Simulation summary

Calculations on initially bare 4H-SiC(11-20) after adsorption of 1.9 H per nm² (1.07 nm² slab cell) with r²SCAN+rVV10 (remark: from a provisional projection) yield a back-bond strength as mean ICOHP before modification, Si–C bonds that stay intact at surface Si bonding to 1 added H of -8.46 eV and a mean ICOHP of the intact Si–C back bonds after modification, for surface Si bonded to 1 added H of -7.00 eV.